PBEsol predicts that a neutral C vacancy (next to 4 Mo and 2 W) in WMoC2 (Pmm2) (32-atom cell) has a mean outward shift of the defect site's first shell of neighbours of 0.016 Å and a largest shift of a host atom of 0.028 Å. PET-OMat-S (machine-learned potential) gives the point defect V_C⁰ (next to 1 Nb and 5 Ta) in Ta2NbC3 (I4/mmm) (30-atom cell, from the pure elements) a defect formation energy of 0.2 eV. r²SCAN+SOC predicts that the point defect Ta_Nb in NbMoN2 (P-6m2) (1 in 8) has a density of states within about 0.4 eV of the Fermi level of 0.398 states/eV per atom. GLLB-SC predicts that the (0001) surface of corundum-type In2O3 (7.4 Å film) has a theoretical band gap of 3.4 eV. As measured, bulk In2O3 (corundum (α), R-3c) has an optical gap of 3.7 eV. PBE predicts that FeNi6 (C2/m) has a net moment of 0.9 μB/atom. SevenNet-0 (machine-learned potential) gives HfZrTiSiO8 (P2) a volume of 12 Å³/atom. HSE06@PBE gives a (100)-oriented slab of ZrO2 (about 8 Å thick, with Se for the outermost O) (remark: doubtful: the cells may differ in a second way, such as a distortion that only some of them made, so their differences needn't come from the stated change) a theoretical smallest direct gap of 3.345 eV. PBE predicts that the (110) surface of NiCu5 (P4/mmm) (7.1 Å film) (remark: doubtful: it includes the strain energy of another functional's geometry) has a surface energy of 1.6 J/m2.